{"formula": "bare Ru(0001) surface", "case": "reaction C6H9* + H2 → hexyne + H* at a full inhibitor layer of 3-hexyne (bound by hexyne → C6H9* + ½ H2; 3.2 per nm²), supercell area of 1.57 nm²", "xc": "rev-vdW-DF2//r²SCAN+rVV10", "remark": "r2SCAN+rVV10 missed its lab check on layers' densities and losses; a barrierless path may exist; a higher saddle may lie on the way", "apparent barrier (transition state vs. separated reactants) [eV]": -0.33, "largest barrier from a minimum on the path itself [eV]": 0.44}
{"formula": "bare W(110) surface", "case": "reaction MoCl5 → MoCl4* + Cl* at a full inhibitor layer of diethyl disulfide (bound by Et2S2 → 2 C2H5S*; 2.7 per nm²), less one molecule per cell,, supercell area of 1.48 nm²", "xc": "rev-vdW-DF2//r²SCAN+rVV10", "remark": "not checked against measurements; from a constrained structure, not a true saddle; the inhibitors move aside, over an unknown barrier", "apparent barrier (transition state vs. separated reactants) [eV]": -5.74, "reaction barrier from the adsorbed state [eV]": 0.46, "increase in TS energy caused by the inhibitor, relative to the uninhibited surface, each at its best site [eV]": 0.40}
{"formula": "bare TiN(100)", "case": "reaction [C6H6N]* + Ru(dmbd)(CO)3 → [C6H6N]Ru(dmbd)(CO)2* + CO (Ru(dmbd)(CO)3 = tricarbonyl(2,3-dimethylbutadiene)ruthenium) at a full inhibitor layer of aniline (bound by aniline → C6H6N* + ½ H2; 4.5 per nm²), less one molecule per cell,, 1.78 nm² cell", "xc": "r²SCAN+rVV10", "remark": "not checked against measurements; an unconfirmed saddle", "apparent barrier (transition state vs. separated reactants) [eV]": 1.76, "reaction barrier from the adsorbed state [eV]": 2.30}
{"formula": "amorphous SiO2 with 4.1 OH per nm²", "case": "reaction O-H* + HfCp(NMe2)3 → O-Hf(C5H5)(NMe2)2* + HNMe2 (HfCp(NMe2)3 = (cyclopentadienyl)tris(dimethylamido)hafnium) at a full inhibitor layer of butyltrihydroxysilane (bound by Si(nBu)(OH)3 + H* → SiC4H11O2* + H2O; 2.8 per nm²), less one molecule per cell,, 1.45 nm² cell", "xc": "r²SCAN+rVV10", "remark": "not checked against measurements; one patch of a glass that a learned potential made; the slab has a lower form", "apparent barrier (transition state vs. separated reactants) [eV]": -1.17, "increase in TS energy caused by the inhibitor, relative to the uninhibited surface, each at its best site [eV]": 0.42, "final-state energy with products adsorbed, relative to reactants at infinite separation [eV]": -1.83, "reaction energy to the fully separated products, referenced to the separated reactants [eV]": -1.00}
{"formula": "a-HfO2 with a surface OH coverage of 6.7 per nm²", "case": "reaction O-H* + HfCp2Cl2 → O-Hf(C5H5)2Cl* + HCl (HfCp2Cl2 = dichlorobis(cyclopentadienyl)hafnium) at a full inhibitor layer of bis(dimethylamino)dimethylsilane (bound by SiMe2(NMe2)2 + H* → SiC4H12N* + C2H7N; 1.7 per nm²), less one molecule per cell,, supercell area of 1.19 nm²", "xc": "rev-vdW-DF2//r²SCAN+rVV10", "remark": "not checked against measurements; from a constrained structure, not a true saddle; one patch of a glass that a learned potential made", "apparent barrier (transition state vs. separated reactants) [eV]": 0.34, "reaction barrier from the adsorbed state [eV]": 1.52, "increase in TS energy caused by the inhibitor, relative to the uninhibited surface, each at its best site [eV]": 0.69}
{"formula": "amorphous Si3N4, surface groups: 4.3 NH2/nm² + 4.3 NH/nm²", "case": "reaction Ru(chd)(CO)3 → Ru(chd)(CO)2* + CO (Ru(chd)(CO)3 = tricarbonyl(1,3-cyclohexadiene)ruthenium) at a full inhibitor layer of butanal (bound by butanal → C4H8O*; 0.9 per nm²), supercell area of 1.16 nm²", "xc": "ωB97M-V//r²SCAN+rVV10", "remark": "not checked against measurements; an unconfirmed saddle; its edge-sharing tetrahedra may be unusually reactive; one patch of a glass that a learned potential made; the slab has a lower form", "apparent barrier (transition state vs. separated reactants) [eV]": 0.76, "reaction barrier from the adsorbed state [eV]": 1.64, "increase in TS energy caused by the inhibitor, relative to the uninhibited surface, each at its best site [eV]": 0.00}
{"formula": "a-TiO2 with a surface OH coverage of 4.1 per nm²", "case": "reaction [C2H5O]* + Ru(tmm)(CO)3 → [C2H5O]Ru(tmm)(CO)2* + CO (Ru(tmm)(CO)3 = tricarbonyl(trimethylenemethane)ruthenium) at a full inhibitor layer of ethanol (bound by EtOH + OH* → C2H5O* + H2O; 4.1 per nm²), supercell area of 1.46 nm²", "xc": "optB88-vdW//r²SCAN+rVV10", "remark": "not checked against measurements; an unconfirmed saddle; one patch of a glass that a learned potential made", "apparent barrier (transition state vs. separated reactants) [eV]": 0.77, "reaction barrier from the adsorbed state [eV]": 1.62}
{"formula": "amorphous Al2O3 with 7.2 OH per nm²", "case": "reaction [C4H9O3P]H* + MoOCl4 → [C4H9O3P]MoOCl3* + HCl at a full inhibitor layer of butylphosphonic acid (bound by BuPO3H2 + OH* → PC4H10O3* + H2O; 5.4 per nm²), 1.11 nm² cell", "xc": "optB88-vdW//r²SCAN+rVV10", "remark": "not checked against measurements; from a constrained structure, not a true saddle; one patch of a glass that a learned potential made; the reference layer relaxed to a lower form; the slab has a lower form; the true top may be higher", "apparent barrier (transition state vs. separated reactants) [eV]": 0.65, "reaction barrier from the adsorbed state [eV]": 1.33}
{"formula": "bare Mo(110)", "case": "reaction MoO2Cl2 → MoOCl2* + O* at a full inhibitor layer of 1-hexyne (bound by BuCCH → C6H9* + ½ H2; 5.9 per nm²), 1.54 nm² cell", "xc": "optB88-vdW//r²SCAN+rVV10", "remark": "not checked against measurements; from a constrained structure, not a true saddle; the inhibitors move aside, over an unknown barrier; the top may be a constrained point on the way into the layer", "apparent barrier (transition state vs. separated reactants) [eV]": 2.14, "increase in TS energy caused by the inhibitor, relative to the uninhibited surface, each at its best site [eV]": 6.77}
{"formula": "bare Cu(111) surface", "case": "reaction HfCl4 → HfCl3* + Cl* at a full inhibitor layer of hexafluoroacetylacetone (enol) (bound by Hhfac → C5HO2F6* + ½ H2; 2.7 per nm²), supercell area of 1.48 nm²", "xc": "r²SCAN+rVV10", "remark": "not checked against measurements; the inhibitors move aside, over an unknown barrier; the top may be a constrained point on the way into the layer", "apparent barrier (transition state vs. separated reactants) [eV]": 0.19, "increase in TS energy caused by the inhibitor, relative to the uninhibited surface, each at its best site [eV]": 1.30}
{"formula": "amorphous Zn2SiO4", "case": "reaction Zn-O + H2O → Zn-OH + H-O of one molecule with one Zn-O bond, at one 1.93 Å bond picked for a low transition state, with the attacked Zn bonded to 4 O, and the leaving O to 1 Si and 2 Zn at angles of 107° and 117° to the bond", "xc": "PBE0-D3(BJ) on r²SCAN+rVV10 geometries", "remark": "barely checked against measurements; a learned potential made the glass; other bonds change too; probably about 0.2 eV too low, to judge by coupled cluster on molecules; the search is unsure in glasses with a metal; the attacked bond doesn't fully break", "transition-state energy relative to the gas-phase molecule and pristine glass [eV]": -0.74}